AuIrSe2 (space group R-3m, #166) by DFT-r2SCAN => V_zz(Au) -42.6 ×10²¹ V/m², asymmetry parameter η of the Au EFG tensor 0.00, Au quadrupolar coupling magnitude 563 MHz, highest Au NQR frequency 282 MHz, V_zz(Ir) 14.0 ×10²¹ V/m², asymmetry parameter η of the Ir EFG tensor 0.00
MgPt2Cu (space group P4/mmm, #123) by DFT-r2SCAN => V_zz(Pt) 13.9 ×10²¹ V/m², asymmetry parameter η of the Pt EFG tensor 0.80
Pt2AgZn6 (space group C2/m) by DFT-r2SCAN => V_zz(Pt) -2.64 ×10²¹ V/m², asymmetry parameter η of the Pt EFG tensor 0.91
Y2Pt6B (space group R-3m, #166) by DFT-r2SCAN => V_zz(Pt) -12.9 ×10²¹ V/m², asymmetry parameter η of the Pt EFG tensor 0.58
V4CoPt5 (space group Pmmm, #47) by DFT-r2SCAN => V_zz(Co) -1.42 ×10²¹ V/m², asymmetry parameter η of the Co EFG tensor 0.76, Co quadrupolar coupling magnitude 14.4 MHz, highest Co NQR frequency 2.90 MHz
Cs2AuTaS4 (space group Fddd, #70) by r2SCAN+rVV10 => V_zz(Au) -13.9 ×10²¹ V/m², asymmetry parameter η of the Au EFG tensor 0.11
Co2AuSi4 (space group R-3m, #166) by DFT-r2SCAN => V_zz(Au) -43.0 ×10²¹ V/m², asymmetry parameter η of the Au EFG tensor 0.00, Au quadrupolar coupling magnitude 569 MHz, highest Au NQR frequency 284 MHz
SrPtSn3 (space group I4mm, #107) by DFT-r2SCAN => V_zz(Pt) -6.41 ×10²¹ V/m², asymmetry parameter η of the Pt EFG tensor 0.00
NaMgIrH4 (space group P21/m) by DFT-r2SCAN => V_zz(Ir) -15.3 ×10²¹ V/m², asymmetry parameter η of the Ir EFG tensor 0.22, Ir quadrupolar coupling magnitude 301 MHz, highest Ir NQR frequency 152 MHz
ScMgAu2Ga2 (space group P-3m1) by DFT-r2SCAN => V_zz(Au) 32.1 ×10²¹ V/m², asymmetry parameter η of the Au EFG tensor 0.00, Au quadrupolar coupling magnitude 424 MHz, highest Au NQR frequency 212 MHz
LaIrSn (space group Pnma, #62) by DFT-r2SCAN => V_zz(Ir) 30.7 ×10²¹ V/m², asymmetry parameter η of the Ir EFG tensor 0.16